[MACE-MPA-0 (machine-learned potential)] Al3PAsSb (P3m1, #156): volume = 24.2 Å³ per atom
[GGA-PBEsol] TiGeN2O (Cc, #9): volume = 15.4 Å³ per atom
[GGA-PBEsol] SnPbGe2Si2 (Cm, #8): volume = 26.1 Å³ per atom
[GGA-PBEsol] MgCd3ZnTe5 (R3m, #160): volume = 32.8 Å³ per atom